Compound, System, Method, Remark, Result
low-density amorphous InGaZnO4 (5.24 g/cm³), "O atom (bonded to 2 In and 1 Zn at 1.90 to 2.09 Å), pristine structure from quench run 5", HSE06 on r²SCAN geometries, such values missed their lab check; a learned potential made the glass, ¹⁷O C_Q 4.72 MHz
amorphous In-Ga oxide (In:Ga = 1:1), "O atom (bonded to 3 In and 1 Ga at 2.05 to 2.23 Å), defect-free, quenched sample 1", r²SCAN with semicore states, such values missed their lab check; a learned potential made the glass, ¹⁷O C_Q 1.45 MHz
amorphous oxide with a metal composition of In:Ga:Zn = 1:3:6, "O atom (bonded to 3 Zn at 1.83 to 1.89 Å), pristine structure from quench run 3", DFT-r2SCAN, such values missed their lab check; a learned potential made the glass, ¹⁷O C_Q 5.01 MHz; asymmetry η_Q of the quadrupole coupling tensor 0.23
amorphous oxide with a metal composition of In:Ga:Zn = 5:1:3, "O atom (bonded to 1 Ga and 2 Zn; 3.10 Å from the defect) at interstitial H (charge -1; as H on metal; nearest metals Zn at 1.6 Å, Zn at 1.7 Å, Zn at 2.9 Å, In at 2.9 Å and Ga at 3.0 Å)", LAK on r²SCAN geometries, "such values missed their lab check; a learned potential made the glass; usually not the lowest form at this charge; the sign means little, as η is near 1", ¹⁷O C_Q 4.72 MHz
amorphous oxide with a metal composition of In:Ga:Zn = 4:2:3, "O atom (bonded to 3 In at 2.08 to 2.15 Å), pristine structure from quench run 1", r²SCAN with semicore states, such values missed their lab check; a learned potential made the glass, ¹⁷O C_Q 6.18 MHz
amorphous oxide with a metal composition of In:Ga:Zn = 1:2:1, "O atom (bonded to 3 Ga at 1.83 to 1.95 Å), pristine structure from quench run 3", DFT-r2SCAN, such values missed their lab check; a learned potential made the glass, ¹⁷O C_Q 6.93 MHz; asymmetry η_Q of the quadrupole coupling tensor 0.21
amorphous oxide with a metal composition of In:Ga:Zn = 5:1:6, "O atom (bonded to 2 In and 1 Zn; 3.57 Å from the defect) at an O vacancy (charge 0; the missing O was bonded to 1 In, 1 Ga and 2 Zn; nearest metals Ga at 1.7 Å, In at 1.8 Å, Zn at 1.9 Å, Zn at 2.8 Å and Zn at 2.9 Å)", DFT-r2SCAN, such values missed their lab check; a learned potential made the glass, ¹⁷O C_Q 4.86 MHz; asymmetry η_Q of the quadrupole coupling tensor 0.59
amorphous oxide with a metal composition of In:Ga:Zn = 3:1:1, "O atom (bonded to 1 In and 2 Ga at 1.86 to 2.15 Å), pristine structure from quench run 1", DFT-r2SCAN, such values missed their lab check; a learned potential made the glass, ¹⁷O C_Q 6.03 MHz; asymmetry η_Q of the quadrupole coupling tensor 0.53
amorphous oxide with a metal composition of In:Ga:Zn = 1:3:2, "O atom (bonded to 1 In, 1 Ga and 1 Zn at 1.85 to 2.05 Å), pristine structure from quench run 4", r²SCAN with semicore states, such values missed their lab check; a learned potential made the glass, ¹⁷O C_Q 5.81 MHz
amorphous oxide with a metal composition of In:Ga:Zn = 2:1:1, "O atom (bonded to 1 In, 1 Ga and 2 Zn; 2.62 Å from the defect) at interstitial H (charge -1; as H on metal; nearest metals In at 1.8 Å, Ga at 2.4 Å, In at 2.6 Å, In at 3.2 Å and Zn at 3.4 Å)", HSE06 on r²SCAN geometries, "such values missed their lab check; a learned potential made the glass; usually not the lowest form at this charge; includes a lasting rearrangement of the glass; the sign means little, as η is near 1", ¹⁷O C_Q -2.67 MHz
amorphous oxide with a metal composition of In:Ga:Zn = 4:1:1, "O atom (bonded to 3 In and 1 Zn; 2.60 Å from the defect) at an O vacancy holding one H (charge -1; as H on metal; the missing O was bonded to 2 In, 1 Ga and 1 Zn; nearest metals Zn at 1.8 Å, In at 1.8 Å, Zn at 2.5 Å, In at 2.7 Å and In at 3.5 Å)", LAK on r²SCAN geometries, "such values missed their lab check; a learned potential made the glass; it may ionize in a larger cell; metals trap two of the electrons, and in HSE06 such forms are almost never as stable as charge +1", ¹⁷O C_Q -3.04 MHz
amorphous Ga-Zn mixed oxide with a molar Ga-to-Zn ratio of 1:1, "O atom (bonded to 3 Ga; 3.41 Å from the defect) at interstitial H (charge +1; as a hydroxyl; nearest metals Zn at 2.3 Å, Zn at 2.4 Å, Zn at 2.5 Å, Zn at 2.8 Å and Zn at 3.2 Å)", HSE06 on r²SCAN geometries, such values missed their lab check; a learned potential made the glass, ¹⁷O C_Q 4.17 MHz
amorphous oxide with a metal composition of In:Ga:Zn = 3:1:2, "O atom (bonded to 2 In, 1 Ga and 1 Zn; 2.88 Å from the defect) at interstitial H (charge -1; as H on metal; nearest metals In at 1.8 Å, Zn at 1.8 Å, In at 2.8 Å, Zn at 2.8 Å and Zn at 3.0 Å)", LAK on r²SCAN geometries, such values missed their lab check; a learned potential made the glass; usually not the lowest form at this charge; includes a lasting rearrangement of the glass, ¹⁷O C_Q 3.28 MHz
amorphous Ga-Zn mixed oxide with a molar Ga-to-Zn ratio of 1:2, "O atom (bonded to 1 Ga and 2 Zn; 2.77 Å from the defect) at interstitial H (charge -1; as H on metal; nearest metals Zn at 1.7 Å, Zn at 1.7 Å, Zn at 2.8 Å, Ga at 2.8 Å and Zn at 3.1 Å)", HSE06 on r²SCAN geometries, such values missed their lab check; a learned potential made the glass; usually not the lowest form at this charge, ¹⁷O C_Q 4.96 MHz
amorphous In-Ga-Zn oxide (In:Ga:Zn = 1:1:4), "O atom (bonded to 1 In and 3 Zn; 3.45 Å from the defect) at interstitial H (charge -1; as a hydroxyl; nearest metals Zn at 2.5 Å, Zn at 2.5 Å, Zn at 2.5 Å, Zn at 2.6 Å and Zn at 3.1 Å)", DFT-r2SCAN, "such values missed their lab check; a learned potential made the glass; metals trap two of the electrons, and in HSE06 such forms are almost never as stable as charge +1", ¹⁷O C_Q 2.62 MHz; asymmetry η_Q of the quadrupole coupling tensor 0.74
amorphous oxide with a metal composition of In:Ga:Zn = 10:1:1, "O atom (bonded to 3 In and 1 Ga; 3.28 Å from the defect) at an O vacancy (charge 0; the missing O was bonded to 3 In; nearest metals In at 1.8 Å, In at 1.8 Å, In at 3.0 Å, In at 3.2 Å and In at 3.5 Å)", DFT-r2SCAN, such values missed their lab check; a learned potential made the glass, ¹⁷O C_Q -0.70 MHz; asymmetry η_Q of the quadrupole coupling tensor 0.40